Compound & System & Method & Remark & Partial charge of the attacked tin from Bader analysis [e] & q_Bader(leaving O) [e] \\
\hline
SnO2 with an amorphous structure & reaction Sn-O + CH3OH → Sn-OCH3 + H-O of one molecule with one Sn-O bond, at one 2.11 Å bond picked as typical, with the attacked Sn bonded to 6 O, and the leaving O to 3 Sn at angles of 104° and 104° to the bond, before the molecule comes & r2SCAN+rVV10 & a learned potential made the glass & 2.57 & -1.29 \\